| compound | space group | case | functional | remark | work function Φ [eV] |
|---|---|---|---|---|---|
| Mn₂Al | I4/mmm | (101) surface, 10.5-Å-thick slab | r2SCAN meta-GGA | doubtful | 4.08 |
| Y5TiN6 | C2/m | (010) surface, 5.0 Å film | DFT (PBEsol) | - | 2.40 |
| TaNi₄Ga | C2/m | (010) surface, 15.5-Å-thick slab | DFT (PBEsol) | - | 4.75 |
| HfVAu4 | P4/mmm | (110) surface, 9.8 Å film | HSE06 hybrid DFT | doubtful | 4.56 |
| NiNb₂S₄Se₂ | C2/m | 2D form, layer number N = 1 | rVV10 | - | 5.49 |
| MnAuAg | I4mm | (110) surface, 7.1-Å-thick slab | DFT-LDA | - | 4.72 |
| Ti₂VSi₃ | Amm2 | (010) surface, 7.5-Å-thick slab | DFT (PBEsol) | - | 4.48 |
| ScTi2Sb | Cmcm | (110) surface, 7.8 Å film | r2SCAN meta-GGA | - | 3.61 |
| MgRuGa₂ | P2₁/c | (010) surface, 11.1-Å-thick slab | DFT (PBEsol) | - | 4.55 |
| RhSbS₃ | - | tin-for-rhodium substitution (Sn_Rh) in a sheet, 1 out of 8 | HSE06 hybrid DFT | doubtful | 5.14 |
| Mo₄C₃ | R3m | (112̄0) surface, 4.5-Å-thick slab | HSE12 | - | 4.09 |
| Rh₃Sn₄ | C2/m | (100) surface, 12.5-Å-thick slab | r2SCAN meta-GGA | - | 4.28 |
| BaCaIrGa | R3m | (112̄0) surface, 6.5-Å-thick slab | DFT (PBEsol) | - | 2.81 |
| La₄Sc | I4/mmm | (110) surface, 10.2-Å-thick slab | r2SCAN+SOC | - | 2.75 |
| AgIn5Sb | I4mm | (100) surface, 6.6 Å film | DFT (PBEsol) | doubtful: the cells may differ in a second way, such as a distortion that only some of them made, so their differences needn't come from the stated change | 3.93 |
| AgSn | I4/m | (100) surface, 15.9-Å-thick slab | r2SCAN+D3(BJ)-ATM | - | 4.25 |
| Ca₂In₂Bi₃ | - | thin film exposing the (001) face, thickness ≈ 10 Å, indexed as {0001} in the underlying hexagonal cell | HSE06 hybrid DFT | - | 4.05 |
| VPd₂Au₂ | I4/mmm | (110) surface, 7.8-Å-thick slab | HSE06 hybrid DFT | - | 4.82 |
| Ti₃Nb | Amm2 | (010) surface, 7.9-Å-thick slab | DFT (PBEsol) | - | 3.42 |
| Co2GaAl | - | (110) film, about 8 Å thick, with In for the outermost Al | r2SCAN meta-GGA | - | 4.60 |
| Cs2RuCl6 | Fm-3m | (110) surface, 14.3 Å film | AM05 | - | 5.38 |
| RuPt₂Al₄ | R3̄m | (112̄0) surface, 10.5-Å-thick slab | HSE12s+SOC | - | 4.91 |
| YNbSi | I4/mmm | (100) surface, 5.9-Å-thick slab | DFT (PBEsol) | - | 3.75 |
| Ag₂Cu₃ | I4/mmm | (001) surface, 8.7-Å-thick slab | HSE06 hybrid DFT | - | 4.26 |
| SnTe₃ | P4/mmm | (110) surface, 9.4-Å-thick slab | r2SCAN meta-GGA | - | 4.41 |
| Sc₆RhAs₂ | P6̄2m | (101̄0) surface, 12.7-Å-thick slab | r2SCAN meta-GGA | - | 2.95 |
| TiVGe | Pnma | (001) surface, 4.0-Å-thick slab | DFT (PBEsol) | - | 4.45 |
| Mg₄Ag₃Ge | R3̄m | (112̄0) surface, 4.7-Å-thick slab | DFT (PBEsol) | - | 3.95 |
| ScPdGa | - | thin film exposing the (001) face, thickness t ≈ 8 Å | optPBE-vdW | - | 4.44 |
| MgHfPtZn | F4̄3m | (110) surface, 9.1-Å-thick slab | DFT (PBEsol) | - | 4.16 |
| MgVRu2 | P4/mmm | (110) surface, 8.4 Å film | TM | - | 4.57 |
| Ta₃Pt₄ | I4/mmm | (110) surface, 9.5-Å-thick slab | DFT (PBEsol) | - | 4.87 |